DFT results

According to optB88-vdW//r2SCAN+rVV10, the reaction C6H4N3* + H2O → benzotriazole + OH* at a full inhibitor layer of benzotriazole (bound by benzotriazole → C6H4N3* + ½ H2; 4.7 per nm²) on clean (111) facet of Cu (1.48 nm² periodic slab model) (remark: r2SCAN+rVV10 missed its lab check on layers' densities and losses) has an ETS relative to the separated reactants of -0.29 eV and a ΔE_rxn (separated reactants → adsorbed products) of -0.36 eV.